Within r2SCAN+rVV10, P42/nmc-phase ZrO2 whose cation sites are 6.25% Er and whose O sites are 1.56% vacant, the vacancies compensating the dopant (zero external stress, random alloy modelled by one Zr30Er2O63 SQS) is found to have a Bader charge of Er (average) of 2.23 e, a Bader charge of Zr (average) of 2.69 e and a Bader charge of O (average) of -1.35 e.